DFT results

LaLuAl2O6 (lanthanum lutetium aluminum oxide) (Pm, No. 6) / SevenNet-0+D3(BJ) (machine-learned potential) / formation energy: -3.2 eV per atom
TlAl intermetallic (Cmmm, No. 65) / PBE (remark: doubtful: it includes the strain energy of another functional's geometry) / formation energy: 0.3 eV per atom